Computed values

monoclinic Sc₆RuZn₃ (#11) by DFT (r2SCAN) => electrons per atom (filled shells, Sc 3d) 2.0, band centre from the Fermi level (filled shells, Sc 3d) -1.46 eV, electrons per atom (filled shells, Ru 4d) 7.5, band centre from the Fermi level (filled shells, Ru 4d) -2.24 eV, electrons per atom (filled shells, Zn 3d) 9.9, band centre from the Fermi level (filled shells, Zn 3d) -7.15 eV
trigonal Li₂HfCl₆ (#163) by r2SCAN+rVV10 => distance to the next valence band 0.09 eV
triclinic AlC₃NH₈Cl₂ (#2) by r2SCAN+rVV10 shifted to the HSE06 gap => onset of direct absorption at 1 per μm 7.33 eV, theoretical onset above band gap 0.33 eV, onset of direct absorption at 10 per μm 7.90 eV, direct absorption at 589 nm 0.00 per μm, efficiency of an ideal solar cell 0.5 μm thick by direct absorption 0.0 %
cubic CaMnO₂ (#227) by hybrid DFT (HSE06) => theoretical least direct gap 4.19 eV
rhombohedral PdSi₆₄ (#166) by DFT (r2SCAN) => electron mass (in the ab plane) 0.34 m_e, electron mass (along c) 0.30 m_e
orthorhombic CaGa₆Al₂ (#71) by DFT (r2SCAN) => permittivity at 633 nm (ε1) -7.5, permittivity at 633 nm (ε2) 40
monoclinic Li₃Co₃MnO₈ (#12) by r2SCAN+U => hole mass (at 8° from a) 4.1 m_e, hole mass (along b) 5.6 m_e, hole mass (at 8° from the normal to the ab plane) 6.6 m_e
Zr5Rh6In (Immm) by DFT (r2SCAN) => reflectance (450 nm) 43 %, reflectance (550 nm) 42 %, reflectance (633 nm) 47 %, reflectance (650 nm) 48 %
tetragonal HfZr₂Pt₂ (#127) by DFT (r2SCAN) => absorption of a small sphere in water (400 to 700 nm) 17 μm²/μm³, absorption of a small sphere in water (700 to 1350 nm) 4.0 μm²/μm³
cubic AgMn₂Se₄ (#227) by hybrid DFT (HSE06) => theoretical band gap 0.00 eV
monoclinic Rb₂KNpO₄ (#12) by DFT (r2SCAN) => magnetisation 0.16 T
tetragonal Tb₅Au₂Bi (#140) by DFT (r2SCAN) => interband ε2 (0.5 eV) 53, interband ε2 (0.75 eV) 46, interband ε2 (1 eV) 36, interband ε2 (1.25 eV) 26, interband ε2 (1.5 eV) 20, interband ε2 (2 eV) 12
orthorhombic GdScO₃ (#62) by DFT (r2SCAN) => bulk modulus 177 GPa
tetragonal In₉GaBi₂ (#123) by DFT (r2SCAN) => mean Bader basin volume (In) 26.2 Å³, mean Bader basin volume (Ga) 23.0 Å³, mean Bader basin volume (Bi) 32.6 Å³
MnInO3 (P63cm) by r2SCAN+U => electron mass (in the ab plane) 0.61 m_e, electron mass (along c) 3.1 m_e
triclinic K₄MgW₃O₁₂ (#2) by DFT (r2SCAN) => elastic constant (C24) 6.4 GPa, elastic constant (C25) -0.3 GPa, elastic constant (C26) 8.5 GPa, elastic constant (C34) 0.3 GPa, elastic constant (C35) 5.9 GPa, elastic constant (C36) 3.1 GPa
Zr3NiPdAuAl3 (P-6) by DFT (r2SCAN) => states at the Fermi level 0.52 per eV per atom
cubic Mn₃AuN (#221) by DFT (r2SCAN) => mean Bader charge (Mn) 1.02 e, mean Bader charge (Au) -1.42 e, mean Bader charge (N) -1.65 e
monoclinic C₄H₁₂N₂S₂Zn (#15) by r2SCAN+rVV10 => elastic constant (C11) 20.4 GPa, elastic constant (C12) 10.8 GPa, elastic constant (C13) 5.0 GPa, elastic constant (C22) 21.0 GPa, elastic constant (C23) 7.3 GPa, elastic constant (C33) 18.5 GPa
trigonal Sc₂O₂S (#164) by DFT (r2SCAN) => gap slope with pressure 17.1 meV/GPa, theoretical gap slope with log volume -2.55 eV, theoretical least direct gap slope with log volume -2.20 eV, hydrostatic bulk modulus 149 GPa
tetragonal LaIrAl₄Si₂ (#123) by DFT (r2SCAN) => plasma frequency 3.50 eV, rms Fermi velocity 5.62 ×10⁵ m/s, resistivity times mean free path 24.7 ×10⁻¹⁶ Ω m², lowest plasma frequency 3.02 eV, highest plasma frequency 3.71 eV, resistivity times mean free path along best axis 22.7 ×10⁻¹⁶ Ω m²
NaBrF6 (C2/m) by r2SCAN+rVV10 shifted to the HSE06 gap => refractive index at long wavelengths 1.73, electronic permittivity 3.01, refractive index at 589 nm 1.78, birefringence at long wavelengths 0.049, birefringence at 589 nm 0.054, Abbe number 21
orthorhombic Hf₆Fe₅Rh (#71) by DFT (r2SCAN) => states at the Fermi level 0.41 per eV per atom
monoclinic Li₅Co₃O₈ (#12) by r2SCAN+U => distance to the next valence band of its spin 0.18 eV
tetragonal CaSn₂Sb (#123) by r2SCAN+rVV10 => states at the Fermi level 0.49 per eV per atom
monoclinic La₄RhIr₂ (#12) by DFT (r2SCAN) => interband ε2 (0.5 eV) 26, interband ε2 (0.75 eV) 21, interband ε2 (1 eV) 23, interband ε2 (1.25 eV) 24, interband ε2 (1.5 eV) 18, interband ε2 (2 eV) 15
rhombohedral Y₈Ge₃CTe₄ (#166) by r2SCAN+rVV10 => interband ε2 (3 eV) 9.1, interband ε2 (5 eV) 10
In2Ga2Sn (C2/m) by DFT (r2SCAN) => electrons per atom (filled shells, Ga 4p) 2.0, band centre from the Fermi level (filled shells, Ga 4p) -3.83 eV, electrons per atom (filled shells, Sn 5s) 1.4, band centre from the Fermi level (filled shells, Sn 5s) -7.03 eV, electrons per atom (filled shells, Sn 5p) 2.5, band centre from the Fermi level (filled shells, Sn 5p) -2.97 eV
trigonal Cs₃CaGe₂Cl₉ (#164) by r2SCAN+rVV10 shifted to the HSE06 gap => refractive index at 589 nm (across c) 2.04, refractive index at 589 nm (along c) 2.03
hexagonal NaLiO₂ (#194) by r2SCAN shifted to the HSE06 gap => refractive index at 589 nm (across c) 1.50, refractive index at 589 nm (along c) 1.76
Cs2SeBr4 (I4/mmm) by r2SCAN+rVV10 => nearest neighbours (Se–Br) 2.62 Å, nearest neighbours (Cs–Br) 3.65 Å
cubic FeAl₂S₄ (#227) by DFT (r2SCAN) => density 3.14 g/cm³